First-principles data

crystal  system  functional  remark  result
thermal (plasma-free) ALD of Ir on Ir(111), Ir(acac)(CO)2 + N2H4 chemistry  doses: 10 Pa for 2 s then 100 Pa for 10 s, with 5 s purges, acac: acetylacetonate  a mean-field microkinetic model on rev-vdW-DF2 (worse than guessing on published processes)  this model missed its lab check; the model has no sink for the precursor's carbon, so any that stays limits growth; no growth of Ir, with solid C favoured; that may be false, as this functional puts deposition too far uphill; not yet steady  net Ir GPC at 100 °C 0.0070 atoms/nm²
thermal ALD of IrSi on Si-terminated IrSi(011) (b < a < c setting) using Ir(CH2CHCH2)(CO)3 followed by Si2H6  doses: 10 Pa for 2 s then 100 Pa for 10 s, with 5 s purges  a mean-field microkinetic model on optB88-vdW//rev-vdW-DF2 (worse than guessing on published processes)  this model missed its lab check; growth from the precursor alone may be false; the model has no sink for the precursor's carbon, so any that stays limits growth; unlimited, CVD-like growth from an endless supply of gas, off the film's composition, with solid C favoured  net Ir GPC at 400 °C 640 atoms/nm²; net Si GPC at 400 °C 1100 atoms/nm²